Calculations on Hf2MnAg (P4/mmm, tetragonal) with r2SCAN yield a 5d-projected electron count per Hf site in the occupied bands of 3.1, a barycentre of the filled part of the Hf 5d band referenced to the Fermi energy of -2.29 eV, a 3d-projected electron count per Mn site in the occupied bands of 6.0, a barycentre of the filled part of the Mn 3d band referenced to the Fermi energy of -1.62 eV, a 4d-projected electron count per Ag site in the occupied bands of 9.7 and a barycentre of the filled part of the Ag 4d band referenced to the Fermi energy of -5.53 eV.
With r2SCAN, we obtain for La2GaGe (P21/m, monoclinic) a 5d-projected electron count per La site in the occupied bands of 2.1, a barycentre of the filled part of the La 5d band referenced to the Fermi energy of -1.62 eV, a 4f-projected electron count per La site in the occupied bands of 0.1, a barycentre of the filled part of the La 4f band referenced to the Fermi energy of -1.28 eV, a 4s-projected electron count per Ga site in the occupied bands of 1.1 and a barycentre of the filled part of the Ga 4s band referenced to the Fermi energy of -5.92 eV.
With r2SCAN, we obtain for BaCa2LaCo (P4/mmm, tetragonal) a 3d-projected electron count per Co site in the occupied bands of 8.0 and a barycentre of the filled part of the Co 3d band referenced to the Fermi energy of -1.53 eV.
With r²SCAN+U+rVV10, we obtain for CoMn2O6 (Cmce, orthorhombic) a 3d-projected electron count per Co site in the occupied bands of 6.9, a VBM-referenced center of mass of the occupied Co 3d partial DOS of -3.70 eV, a 3d-projected electron count per Mn site in the occupied bands of 4.8, a VBM-referenced center of mass of the occupied Mn 3d partial DOS of -3.88 eV, a 2p-projected electron count per O site in the occupied bands of 4.8 and a VBM-referenced center of mass of the occupied O 2p partial DOS of -2.96 eV.
With r2SCAN, we obtain for Zr3Ni2IrAl3 (P-62m, hexagonal) a 4d-projected electron count per Zr site in the occupied bands of 3.0, a barycentre of the filled part of the Zr 4d band referenced to the Fermi energy of -2.26 eV, a 3d-projected electron count per Ni site in the occupied bands of 8.8, a barycentre of the filled part of the Ni 3d band referenced to the Fermi energy of -2.27 eV, a 5d-projected electron count per Ir site in the occupied bands of 8.1 and a barycentre of the filled part of the Ir 5d band referenced to the Fermi energy of -3.27 eV.
Calculations on K2AcSbTe4 (P2/m, monoclinic) with r²SCAN+rVV10 yield a 3p-projected electron count per K site in the occupied bands of 6.0, a VBM-referenced center of mass of the occupied K 3p partial DOS of -13.59 eV, a 6d-projected electron count per Ac site in the occupied bands of 1.9, a 5f-projected electron count per Ac site in the occupied bands of 0.4, a VBM-referenced center of mass of the occupied Ac 5f partial DOS of -2.26 eV and a 5s-projected electron count per Sb site in the occupied bands of 2.0.
With r²SCAN+rVV10, we obtain for K2RuBr4Cl2 (C2/m, monoclinic) a 3p-projected electron count per Cl site in the occupied bands of 5.4 and a VBM-referenced center of mass of the occupied Cl 3p partial DOS of -3.05 eV.
With r2SCAN, we obtain for SrSnF4 (P4/mmm, tetragonal) a 5s-projected electron count per Sn site in the occupied bands of 1.9, a VBM-referenced center of mass of the occupied Sn 5s partial DOS of -3.44 eV, a 5p-projected electron count per Sn site in the occupied bands of 0.7, a VBM-referenced center of mass of the occupied Sn 5p partial DOS of -4.61 eV, a 2p-projected electron count per F site in the occupied bands of 5.7 and a VBM-referenced center of mass of the occupied F 2p partial DOS of -3.81 eV.
Calculations on Hf2IrGa3 (Cm, monoclinic) with r2SCAN yield a 4p-projected electron count per Ga site in the occupied bands of 2.3 and a barycentre of the filled part of the Ga 4p band referenced to the Fermi energy of -3.79 eV.
Calculations on Ho6Ni2Ga (Immm) with r2SCAN yield a 4p-projected electron count per Ga site in the occupied bands of 2.5 and a barycentre of the filled part of the Ga 4p band referenced to the Fermi energy of -1.84 eV.
Calculations on Cr2RhN (R3m, rhombohedral) with r2SCAN yield a 3d-projected electron count per Cr site in the occupied bands of 4.7, a barycentre of the filled part of the Cr 3d band referenced to the Fermi energy of -2.60 eV, a 4d-projected electron count per Rh site in the occupied bands of 8.2, a barycentre of the filled part of the Rh 4d band referenced to the Fermi energy of -2.94 eV, a 2p-projected electron count per N site in the occupied bands of 4.2 and a barycentre of the filled part of the N 2p band referenced to the Fermi energy of -5.71 eV.
Calculations on La3Cu2In3 (P-62m) with r2SCAN yield a 5s-projected electron count per In site in the occupied bands of 1.2, a barycentre of the filled part of the In 5s band referenced to the Fermi energy of -5.45 eV, a 5p-projected electron count per In site in the occupied bands of 2.1 and a barycentre of the filled part of the In 5p band referenced to the Fermi energy of -1.87 eV.
Calculations on MnNb3Se6 (P6322) with r2SCAN yield a 3d-projected electron count per Mn site in the occupied bands of 5.4, a barycentre of the filled part of the Mn 3d band referenced to the Fermi energy of -3.43 eV, a 4d-projected electron count per Nb site in the occupied bands of 4.2, a barycentre of the filled part of the Nb 4d band referenced to the Fermi energy of -2.69 eV, a 4p-projected electron count per Se site in the occupied bands of 4.4 and a barycentre of the filled part of the Se 4p band referenced to the Fermi energy of -3.55 eV.
With r2SCAN, we obtain for ZrPdSi3 (P2/m, monoclinic) a 4d-projected electron count per Zr site in the occupied bands of 3.2, a barycentre of the filled part of the Zr 4d band referenced to the Fermi energy of -2.62 eV, a 4d-projected electron count per Pd site in the occupied bands of 9.2, a barycentre of the filled part of the Pd 4d band referenced to the Fermi energy of -5.17 eV, a 3p-projected electron count per Si site in the occupied bands of 2.8 and a barycentre of the filled part of the Si 3p band referenced to the Fermi energy of -4.46 eV.
With r2SCAN, we obtain for Mg4NiBi (C2/c, monoclinic) a 3d-projected electron count per Ni site in the occupied bands of 9.1, a barycentre of the filled part of the Ni 3d band referenced to the Fermi energy of -1.80 eV, a 6s-projected electron count per Bi site in the occupied bands of 1.9, a barycentre of the filled part of the Bi 6s band referenced to the Fermi energy of -11.48 eV, a 6p-projected electron count per Bi site in the occupied bands of 4.8 and a barycentre of the filled part of the Bi 6p band referenced to the Fermi energy of -3.01 eV.
With r2SCAN, we obtain for TiNi15Sn4 (P4/mmm, tetragonal) a 3d-projected electron count per Ti site in the occupied bands of 2.9, a barycentre of the filled part of the Ti 3d band referenced to the Fermi energy of -2.63 eV, a 3d-projected electron count per Ni site in the occupied bands of 8.9, a barycentre of the filled part of the Ni 3d band referenced to the Fermi energy of -1.81 eV, a 5s-projected electron count per Sn site in the occupied bands of 1.5 and a barycentre of the filled part of the Sn 5s band referenced to the Fermi energy of -8.55 eV.
With r2SCAN, we obtain for Y3CoIn (P-1, triclinic) a 5p-projected electron count per In site in the occupied bands of 2.5 and a barycentre of the filled part of the In 5p band referenced to the Fermi energy of -1.81 eV.
Calculations on ThCoGe (Cmcm, orthorhombic) with r2SCAN yield a 4s-projected electron count per Ge site in the occupied bands of 1.3, a barycentre of the filled part of the Ge 4s band referenced to the Fermi energy of -8.78 eV, a 4p-projected electron count per Ge site in the occupied bands of 3.0 and a barycentre of the filled part of the Ge 4p band referenced to the Fermi energy of -2.68 eV.
With r2SCAN, we obtain for Sr2Zn2Sb2O (P63/mmc, hexagonal) a 3d-projected electron count per Zn site in the occupied bands of 10, a VBM-referenced center of mass of the occupied Zn 3d partial DOS of -7.38 eV, a 5s-projected electron count per Sb site in the occupied bands of 1.8, a VBM-referenced center of mass of the occupied Sb 5s partial DOS of -9.40 eV, a 5p-projected electron count per Sb site in the occupied bands of 4.8 and a VBM-referenced center of mass of the occupied Sb 5p partial DOS of -2.28 eV.
With r2SCAN, we obtain for La2Pt4In3Sn (P-4m2) a 5s-projected electron count per In site in the occupied bands of 1.2, a barycentre of the filled part of the In 5s band referenced to the Fermi energy of -6.08 eV, a 5p-projected electron count per In site in the occupied bands of 2.1, a barycentre of the filled part of the In 5p band referenced to the Fermi energy of -3.06 eV, a 5s-projected electron count per Sn site in the occupied bands of 1.3 and a barycentre of the filled part of the Sn 5s band referenced to the Fermi energy of -7.79 eV.
With r2SCAN, we obtain for BaPt2AlSn (P21/m, monoclinic) a 5p-projected electron count per Ba site in the occupied bands of 5.9, a barycentre of the filled part of the Ba 5p band referenced to the Fermi energy of -13.40 eV, a 5d-projected electron count per Pt site in the occupied bands of 9.2, a barycentre of the filled part of the Pt 5d band referenced to the Fermi energy of -3.37 eV, a 3p-projected electron count per Al site in the occupied bands of 2.1 and a barycentre of the filled part of the Al 3p band referenced to the Fermi energy of -3.28 eV.
With r2SCAN, we obtain for HfPd9Bi2 (P4/mmm, tetragonal) a 6p-projected electron count per Bi site in the occupied bands of 3.0 and a barycentre of the filled part of the Bi 6p band referenced to the Fermi energy of -4.57 eV.
With r2SCAN, we obtain for Ti4Mo2Ga3C3 (C2/c) a 4p-projected electron count per Ga site in the occupied bands of 2.2, a barycentre of the filled part of the Ga 4p band referenced to the Fermi energy of -3.08 eV, a 2p-projected electron count per C site in the occupied bands of 3.2 and a barycentre of the filled part of the C 2p band referenced to the Fermi energy of -4.45 eV.
With r2SCAN, we obtain for Ti8CO3 (C2/m, monoclinic) a 3d-projected electron count per Ti site in the occupied bands of 2.8, a barycentre of the filled part of the Ti 3d band referenced to the Fermi energy of -1.69 eV, a 2p-projected electron count per C site in the occupied bands of 3.4, a barycentre of the filled part of the C 2p band referenced to the Fermi energy of -3.73 eV, a 2p-projected electron count per O site in the occupied bands of 4.9 and a barycentre of the filled part of the O 2p band referenced to the Fermi energy of -7.18 eV.
With r2SCAN, we obtain for MnFePt6 (P4/mmm, tetragonal) a 3d-projected electron count per Mn site in the occupied bands of 5.5, a barycentre of the filled part of the Mn 3d band referenced to the Fermi energy of -2.92 eV, a 3d-projected electron count per Fe site in the occupied bands of 6.4, a barycentre of the filled part of the Fe 3d band referenced to the Fermi energy of -4.22 eV, a 5d-projected electron count per Pt site in the occupied bands of 9.0 and a barycentre of the filled part of the Pt 5d band referenced to the Fermi energy of -3.58 eV.
Calculations on LaCuAl4Ge2 (R-3m, rhombohedral) with r2SCAN yield a 5d-projected electron count per La site in the occupied bands of 2.1, a barycentre of the filled part of the La 5d band referenced to the Fermi energy of -2.86 eV, a 4f-projected electron count per La site in the occupied bands of 0.2, a barycentre of the filled part of the La 4f band referenced to the Fermi energy of -1.90 eV, a 3d-projected electron count per Cu site in the occupied bands of 9.7 and a barycentre of the filled part of the Cu 3d band referenced to the Fermi energy of -4.64 eV.
With r2SCAN, we obtain for Ti6Nb2Bi (P21/m, monoclinic) a 6p-projected electron count per Bi site in the occupied bands of 3.7 and a barycentre of the filled part of the Bi 6p band referenced to the Fermi energy of -3.89 eV.
Calculations on K6VP4 (P63mc, hexagonal) with r²SCAN+rVV10 yield a 3p-projected electron count per K site in the occupied bands of 6.0, a barycentre of the filled part of the K 3p band referenced to the Fermi energy of -14.43 eV, a 3d-projected electron count per V site in the occupied bands of 3.8, a barycentre of the filled part of the V 3d band referenced to the Fermi energy of -1.70 eV, a 3p-projected electron count per P site in the occupied bands of 4.3 and a barycentre of the filled part of the P 3p band referenced to the Fermi energy of -1.37 eV.
With r2SCAN, we obtain for VW4Si10 (I4/mmm) a 3d-projected electron count per V site in the occupied bands of 4.2, a barycentre of the filled part of the V 3d band referenced to the Fermi energy of -1.84 eV, a 5d-projected electron count per W site in the occupied bands of 5.5, a barycentre of the filled part of the W 5d band referenced to the Fermi energy of -3.24 eV, a 3p-projected electron count per Si site in the occupied bands of 2.7 and a barycentre of the filled part of the Si 3p band referenced to the Fermi energy of -4.87 eV.
With r2SCAN, we obtain for Mg2HfRh5B2 (P4/mbm) a 5d-projected electron count per Hf site in the occupied bands of 2.9, a barycentre of the filled part of the Hf 5d band referenced to the Fermi energy of -3.04 eV, a 4d-projected electron count per Rh site in the occupied bands of 8.4, a barycentre of the filled part of the Rh 4d band referenced to the Fermi energy of -2.97 eV, a 2p-projected electron count per B site in the occupied bands of 2.5 and a barycentre of the filled part of the B 2p band referenced to the Fermi energy of -4.56 eV.
With r2SCAN, we obtain for Y4PtSeS2 (P2/m, monoclinic) a 3p-projected electron count per S site in the occupied bands of 4.7 and a barycentre of the filled part of the S 3p band referenced to the Fermi energy of -5.10 eV.
Calculations on AgCuIn2S4 (I-42m, tetragonal) with r2SCAN yield a 4d-projected electron count per Ag site in the occupied bands of 9.8, a VBM-referenced center of mass of the occupied Ag 4d partial DOS of -3.45 eV, a 3d-projected electron count per Cu site in the occupied bands of 9.7, a VBM-referenced center of mass of the occupied Cu 3d partial DOS of -1.52 eV, a 5s-projected electron count per In site in the occupied bands of 1.0 and a VBM-referenced center of mass of the occupied In 5s partial DOS of -7.06 eV.